Cu(CH3N(CH3)CH2CH(CH2)O)(dmap) adsorbed on Al-terminated θ-CuAl2(001), dmap: 1-dimethylamino-2-propoxide
functional: rev-vdW-DF2
remark: a bond is so stretched that an adsorbate may be little more than its pieces
shortest Cu(adsorbate)–Cu(surface) bond length: 2.46 Å
shortest Cu-Al distance (adsorbate Cu, surface Al): 2.54 Å
shortest C-Al distance (adsorbate C, surface Al): 2.03 Å
shortest O-Al distance (adsorbate O, surface Al): 1.79 Å
shortest N-Al distance (adsorbate N, surface Al): 2.30 Å
d_max(C-C) within the adsorbate: 1.54 Å

bis(1-dimethylamino-2-propoxo)copper adsorbed on bare Cu(111), non-dissociative adsorption, θ = 0.67 nm⁻²
functional: r2SCAN+rVV10
remark: partly dissociated, with a bond stretched by over 18%
shortest bond length between adsorbate Cu and surface Cu: 2.47 Å
shortest adsorbate–surface N–Cu distance: 2.27 Å
shortest adsorbate–surface O–Cu distance: 1.98 Å
largest change in copper-nitrogen bond length on adsorption: 1.769 Å
largest change in carbon-oxygen bond length on adsorption: 0.031 Å
largest change in copper-oxygen bond length on adsorption: 0.013 Å